Calculated properties

Formula; Space group; Functional; Result; experiment
titanium(IV) fluoride (TiF4); I4/mmm, no. 139; r²SCAN; computed smallest valence-to-conduction band separation at the same k-point 3.51 eV; -
D023-ZrGa3; -; r²SCAN; "Drude plasma frequency calculated with r2SCAN 4.95 eV; ρ(300 K) for 8 nm × 8 nm wire from r2SCAN 27.7 μΩ cm; electrical resistivity due to phonon scattering at 77 K, calculated with Ziman's formula and the r2SCAN functional 1.99 μΩ cm; phonon-limited (1/ρ)(dρ/dT) at T = 300 K from r2SCAN 0.361 % per K; Drude momentum relaxation time at T = 300 K calculated with r²SCAN 15.7 fs; ratio of the largest to the smallest principal resistivity calculated with r2SCAN 2.42"; -
sodium iodide (NaI); P63/mmc, no. 194; r2SCAN+rVV10; enthalpy of formation -1.46 eV/atom; NaI (Fm-3m): formation enthalpy -288 kJ/mol (298 K)
vanadium(III) oxide hydroxide (VO(OH)); Pc, no. 7; r2SCAN+D4; magnetization M 0.50 μB/atom; -
Sc5Pt2Bi; I4/mcm; r²SCAN; Fermi velocity 1.68 10⁵ m/s; -
Ba2MgZnS4; Cm, no. 8; r2SCAN+rVV10; "crystallographic density Dx 4.06 g/cm^3; atomisation energy per atom 4.40 eV/atom"; -
NaMgPd2; P4/mmm, no. 123; r²SCAN; computed bandgap energy 0.00 eV; -
ThPaAl4; F-43m; r²SCAN; enthalpy of formation -0.35 eV/atom; -